Relaxed structures from a DFT study of these cases:
- bis(diethylamino)silane adsorbed on a full inhibitor layer of aniline (bound by aniline → C6H6N* + ½ H2; 2.7 per nm²) on bare W(110)
- the reaction SiH2(NEt2)2 → SiH(NEt2)2* + H* (SiH2(NEt2)2 = bis(diethylamino)silane) at a full inhibitor layer of aniline (bound by aniline → C6H6N* + ½ H2; 2.7 per nm²) on bare W(110)
- the reaction [C6H5N]H* + SiH2(NEt2)2 → [C6H5N]SiH2(NEt2)* + HNEt2 (SiH2(NEt2)2 = bis(diethylamino)silane) at a full inhibitor layer of aniline (bound by aniline → C6H6N* + ½ H2; 2.7 per nm²) on bare W(110)
- the reaction SiH2(NEt2)2 → SiH2(NEt2)* + NEt2* (SiH2(NEt2)2 = bis(diethylamino)silane) at a full inhibitor layer of aniline (bound by aniline → C6H6N* + ½ H2; 2.7 per nm²) on bare W(110)
- bis(diethylamino)silane adsorbed on a full inhibitor layer of aniline (bound by aniline → C6H6N* + ½ H2; 2.7 per nm²), less one molecule per cell, on bare W(110)
- the reaction SiH2(NEt2)2 → SiH(NEt2)2* + H* (SiH2(NEt2)2 = bis(diethylamino)silane) at a full inhibitor layer of aniline (bound by aniline → C6H6N* + ½ H2; 2.7 per nm²), less one molecule per cell, on bare W(110)

They can include metastable forms and reference structures, such as a clean host or a free molecule. Learned potentials proposed many of the starting structures, and made any amorphous part.

A slab (C26H40N5SiW84), relaxed in r2SCAN+rVV10 with the first 42 atoms held:
156
Lattice="12.9382 0 0 -5.9863 11.47 0 0 0 27.5" pbc="T T F"
W 3.862 0.273 6
W 11.586 0.819 6
W 6.373 1.365 6
W 1.159 1.912 6
W 8.883 2.458 6
W 3.669 3.004 6
W -1.545 3.55 6
W 6.179 4.096 6
W 0.965 4.643 6
W 8.69 5.189 6
W 3.476 5.735 6
W -1.738 6.281 6
W 5.986 6.827 6
W 0.772 7.374 6
W 8.497 7.92 6
W 3.283 8.466 6
W -1.931 9.012 6
W 5.793 9.558 6
W 0.579 10.104 6
W -4.635 10.651 6
W 3.09 11.197 6
W 0 0 8.235
W 7.724 0.546 8.235
W 2.51 1.092 8.235
W 10.235 1.639 8.235
W 5.021 2.185 8.235
W -0.193 2.731 8.235
W 7.531 3.277 8.235
W 2.317 3.823 8.235
W 10.042 4.37 8.235
W 4.828 4.916 8.235
W -0.386 5.462 8.235
W 7.338 6.008 8.235
W 2.124 6.554 8.235
W -3.09 7.101 8.235
W 4.635 7.647 8.235
W -0.579 8.193 8.235
W 7.145 8.739 8.235
W 1.931 9.285 8.235
W -3.283 9.832 8.235
W 4.441 10.378 8.235
W -0.772 10.924 8.235
W 11.594 0.842 10.446
W 3.283 8.449 10.436
W 0.585 10.104 10.432
W 3.116 11.169 10.419
W 3.869 0.264 10.454
W 6.357 1.362 10.461
W 1.154 1.932 10.485
W 8.895 2.471 10.488
W 3.653 3.014 10.468
W -1.552 3.576 10.466
W 6.211 4.081 10.472
W 0.973 4.644 10.476
W 8.693 5.186 10.494
W 3.465 5.747 10.478
W -1.771 6.281 10.485
W 6.002 6.819 10.482
W 0.747 7.382 10.454
W 8.476 7.929 10.496
W -1.927 9.017 10.48
W 5.797 9.544 10.505
W -4.634 10.647 10.471
W 7.858 0.528 12.583
W 2.605 1.102 12.623
W 10.282 1.678 12.597
W 4.839 4.852 12.64
W -0.414 5.498 12.649
W 2.081 6.559 12.645
W 4.41 10.408 12.566
W 12.884 0.053 12.659
W 5.037 2.16 12.652
W -0.18 2.772 12.657
W 7.503 3.255 12.716
W 7.323 6.01 12.726
W -3.075 7.087 12.737
W 4.61 7.638 12.717
W -0.57 8.237 12.657
W 7.12 8.743 12.747
W 1.927 9.243 12.66
W -3.333 9.844 12.717
W -0.689 10.928 12.704
W 2.274 3.866 12.81
W 10.008 4.3 12.782
H -2.373 8.485 13.736
N 6.245 2.111 14.385
N 1.154 2.787 14.397
N 2.547 5.55 14.422
C 6.604 0.71 14.528
H -0.385 5.399 14.495
C 1.279 1.36 14.605
C 3.916 5.965 14.595
C 2.495 10.551 14.641
C 8.021 0.471 14.729
Si -1.931 6.014 14.718
C 0.148 9.76 14.691
C 2.549 0.743 14.836
C 4.841 4.878 14.807
C 6.257 5.207 14.793
C 1.58 9.448 14.815
C -4.632 9.951 14.816
C -3.402 10.74 14.833
C -0.361 11.134 14.825
C 0.078 0.61 14.852
C 6.728 6.565 14.895
C 4.312 7.333 14.888
C 5.723 7.629 14.85
C 7.043 10.671 14.894
H 3.531 10.395 14.979
H -0.495 8.975 15.098
H 12.15 1.134 15.185
H 6.893 4.441 15.203
N 10.314 4.382 15.234
H 8.567 1.196 15.308
H 10.378 1.525 15.326
H 6.003 2.576 15.261
H -0.873 3.28 15.298
H 1.005 3.31 15.26
H 1.96 5.604 15.253
H 6.177 10.204 15.339
H 3.308 1.306 15.369
H 4.484 4.011 15.354
H 3.625 8.008 15.38
H 6.002 8.533 15.37
H 1.86 8.606 15.434
H -4.583 9.008 15.354
H -2.606 10.294 15.409
H 7.585 6.772 15.524
H -1.17 11.363 15.505
H 8.554 5.358 15.576
H -2.766 8.414 15.744
H 8.444 3.618 15.763
C -1.742 3.432 15.931
C 9.059 4.498 15.99
C 10.559 2.092 16.247
N -1.521 6.869 16.206
H 0.034 5.575 16.645
C -2.209 8.08 16.617
H 9.609 2.183 16.768
H -1.478 8.868 16.843
H 11.22 1.504 16.886
H -1.4 3.877 16.872
H 0.871 7.953 17.014
C -0.566 6.33 17.166
C 9.157 4.659 17.506
H 8.891 7.382 17.56
H 9.855 5.443 17.78
C 0.376 7.359 17.782
C -3.172 7.989 17.797
H 8.171 4.942 17.885
H 9.454 3.745 18.02
H -1.069 5.796 17.99
H -3.519 8.995 18.049
H 1.141 6.847 18.369
H -0.146 8.045 18.451
H -2.699 7.569 18.689
